{"formula": "SrCaHfGeO₆", "sg": "F4̄3m, cubic", "xc": "MACE-MPA-0 (machine-learned potential)", "remark": "doubtful: the cell and its end members may not have kept one structure", "energy of mixing ΔE_mix (reference states: Sr₂HfGeO₆ and Ca₂HfGeO₆, both in space group Fm3̄m) [meV/atom]": 1.054}